Within PBEsol, half-Heusler HfRhAs (No. 216) is found to have a VRH shear modulus G of 61.22 GPa, an E_Hill of 163.9 GPa, a C11 of 230.5 GPa, a C12 of 138.6 GPa, a C44 of 74.16 GPa and a Poisson's ratio νH in the Hill approximation of 0.339.
Within PBEsol, tetragonal Ba4Zn6TlGaSn8 (No. 121) is found to have a bulk modulus K of 50 GPa.
Within r²SCAN, orthorhombic Sr2PtH6 (110) (No. 64) (10.2 Å thin film) is found to have a surface formation energy of 0.65 J m-2.
The (100) surface of SrAgTeF (P4/nmm) (8.6 Å film) was studied in HSE06, where its calculated minimum direct band gap equals 1.510 eV.
A neutral Se vacancy (site 1 of 2) in a sheet of Mo2SSe2Te (36-atom cell) was studied in HSE06 (remark: doubtful), where its electron affinity (EA) equals 3.73 eV.
Within rMS-RPBEl, the (100) surface of GaI2 (C2) (16.5 Å film) is found to have an IP of 6.42 eV.
A neutral Ga vacancy (site 2 of 6) in Ga8As3Sb5 (Amm2) (32-atom cell, from the pure elements) was studied in HSE06 (remark: doubtful: it includes the strain energy of another functional's geometry), where its ΔEf equals 3.22 eV.
tetragonal Ca3Mg4 (101) (No. 139) (3.7 Å thin film) was studied in r²SCAN, where its surface formation energy equals 0.67 J m-2.